DFT results

At the DFT-PBEsol level, Pd6GeSi2 [P-6] (+3% biaxial strain in the (0001) plane, other dimensions held) (remark: doubtful: the k-mesh, or the interpolation on it, may be too coarse) shows a density of states within about 0.2 eV of the Fermi level of 0.232 states/eV per atom.
According to DFT-PBEsol, orthorhombic Al₂NiCo [Cmmm] has a lattice constant a of 5.701 Å, a lattice constant b of 11.48 Å, a lattice constant c of 2.813 Å, a density of 6.191 g/cm³, a mean distance to the nearest neighbour of 2.458 Å and a shortest distance from Al to its first shell of neighbours of 2.452 Å.